Calculated properties

When Zr3TiPd12 (#164) is calculated with PBEsol, the formation energy is -0.81 eV/atom.
We ran PET-OMat-S (machine-learned potential) on GdYSb2 (#166) and found that its formation energy is -1.17 eV/atom.
We ran PET-OMat-S (machine-learned potential) on W3MoCu2Al10 (#123) and found that its formation energy is -0.16 eV/atom.
We ran vdW-DF-C09 on GaAl6Sb4As3 (#160) (remark: doubtful: it includes the strain energy of another functional's geometry) and found that its formation energy is -0.25 eV/atom.
We ran r2SCAN+rVV10 on MgBi2O4 (#12) and found that its formation energy is -1.65 eV/atom.
When HgIn4As4S (#160) is calculated with r²SCAN, the formation energy is -0.37 eV/atom.
When Cr7Ga3 (C2/m) is calculated with MACE-MPA-0 (machine-learned potential), the formation energy is 0.11 eV/atom.
When MoSn3Se8 (#156) is calculated with rev-vdW-DF2, the formation energy is -0.29 eV/atom.
We ran WC on Zr3NbAl2C2 (#156) and found that its formation energy is -0.70 eV/atom.
We ran r²SCAN on LiAgPbSe2 (P2/c) and found that its formation energy is -0.65 eV/atom.
We ran r²SCAN on Mn3CoNi12 (#123) and found that its formation energy is -0.16 eV/atom.
When Sb2NaTe4 (P3m1) is calculated with r²SCAN (remark: doubtful: it includes the strain energy of another functional's geometry), the formation energy is -0.13 eV/atom.